Q: What does DFT-PBEsol give for a neutral Ni vacancy (V_Ni) in Br₃NiRb (space group #194) (30-atom supercell) (remark: not the ground state)?
A: The total spin magnetic moment of the cell is 8 μ_B and the largest atomic spin magnetic moment is 1.240 μ_B.

Q: What does mBEEF give for a neutral Ba vacancy (V_Ba) (4-fold site) in Ba₃O₄Pt (space group #139) (32-atom supercell)?
A: The total spin magnetic moment of the cell is 2 μ_B and the largest atomic spin magnetic moment is 0.339 μ_B.

Q: What does DD-r2SCANH give for Bi substituting for Se in Mg2CdHgSe4 (space group I-42m) (1 in 16) (remark: doubtful)?
A: The total spin magnetic moment of the cell is 1 μ_B and the largest atomic spin magnetic moment is 0.322 μ_B.

Task: estimate the DFT-r2SCAN result for a neutral Cl self-interstitial (Clᵢ) in Cl₆Li₂RbY (space group #148) (40-atom supercell).
Answer: total spin magnetic moment of the cell 1 μ_B and largest atomic spin magnetic moment 0.415 μ_B

Task: estimate the DFT-PBEsol result for a Ti atom occupying a Zn lattice site (Ti_Zn) in monoclinic MoO₄Zn (1 out of 4).
Answer: total spin magnetic moment of the cell 2 μ_B and largest atomic spin magnetic moment 0.313 μ_B

Task: estimate the DFT-PBEsol result for a neutral Mg vacancy (V_Mg) in MgTe₃Zn₂ (space group #36) (24-atom supercell) (remark: doubtful: it relaxed to a cell whose proportions differ from the given one's by over 8%).
Answer: total spin magnetic moment of the cell 0.247 μ_B and largest atomic spin magnetic moment 0.064 μ_B

Q: What does DFT-HSE06 give for a neutral As self-interstitial (Asᵢ) in As₃CsMg₂Zn₂ (space group #47) (32-atom supercell) (remark: doubtful)?
A: The total spin magnetic moment of the cell is 0.000 μ_B and the largest atomic spin magnetic moment is 0.000 μ_B.

Q: What does DFT-PBEsol give for a Ge atom occupying a Bi lattice site (Ge_Bi) (14-fold site) in Bi₄F₂OSr₈ (space group #139) (1 out of 8) (remark: doubtful)?
A: The total spin magnetic moment of the cell is 0.300 μ_B and the largest atomic spin magnetic moment is 0.097 μ_B.

Q: What does r2SCAN+D3(BJ) give for a neutral Br vacancy (V_Br) in a sheet of Br₆Cu₂Sn (36-atom supercell)?
A: The total spin magnetic moment of the cell is 0.999 μ_B and the largest atomic spin magnetic moment is 0.159 μ_B.

Q: What does vdW-DF2 give for an In atom occupying a Mg lattice site (In_Mg) (site 2 of 2) in Mg₂O₈Sn₅Zn (space group #25) (1 out of 4) (remark: doubtful)?
A: The total spin magnetic moment of the cell is 0.000 μ_B and the largest atomic spin magnetic moment is 0.000 μ_B.

Task: estimate the DFT-PBEsol result for an Au atom occupying an Ir lattice site (Au_Ir) in IrNi₉Pt₂ (space group #123) (1 out of 4) (remark: doubtful).
Answer: total spin magnetic moment of the cell 25.92 μ_B

Q: What does DFT-r2SCAN give for a C atom occupying an O lattice site (C_O) (next to 4 Ca) in pyrochlore Ca₂O₇Ta₂ (1 out of 28)?
A: The total spin magnetic moment of the cell is 2 μ_B.

Q: What does mTASK give for a neutral H interstitial in AgCo2GaF8 (space group Cmmm) (24-atom cell) (remark: not the ground state)?
A: The total spin magnetic moment of the cell is 11 μ_B and the largest atomic spin magnetic moment is 2.640 μ_B.

Task: estimate the DFT-r2SCAN result for Pd substituting for Co in RuFeCoGa (space group F-43m) (1 in 8) (remark: doubtful: two programs disagree under PBEsol).
Answer: total spin magnetic moment of the cell 37.25 μ_B

Q: What does r2SCAN+D3(BJ)-ATM give for a Ge atom occupying an As lattice site (Ge_As) (5-fold site) in As₂S₃ (space group #62) (doped with 6.25% germanium)?
A: The total spin magnetic moment of the cell is 1 μ_B and the largest atomic spin magnetic moment is 0.186 μ_B.

Q: What does DFT-r2SCAN give for a neutral Be vacancy (V_Be) (site 2 of 2) in BeSe₂Zn (space group #8) (32-atom supercell) (remark: doubtful: the moment doesn't fit the electron count, so bands are partly filled on this k-mesh)?
A: The total spin magnetic moment of the cell is 1.182 μ_B and the largest atomic spin magnetic moment is 0.223 μ_B.